First-principles data

- scandium nickel carbide (Sc3NiC4) (Immm): r²SCAN calculated density 4.52 g/cc, decomposition energy (negative if stable) -11 meV atom⁻¹, E_coh per atom 6.44 eV atom⁻¹, DOS at the Fermi level 0.21 per eV per atom
- iridium vanadium oxide (IrVO5) (C2/c): r²SCAN+U E_form -1.54 eV atom⁻¹
- As1 In2 P1 (P-4m2): r²SCAN+rVV10 calculated density 5.20 g/cc, decomposition energy (negative if stable) 5 meV atom⁻¹, E_coh per atom 3.33 eV atom⁻¹
- pilsenite (Bi4Te3): DFT-LDA calculated density 8.79 g/cc, decomposition energy (negative if stable) 0 meV atom⁻¹ [experiment: density = 8.45 g/cm³ (pilsenite)]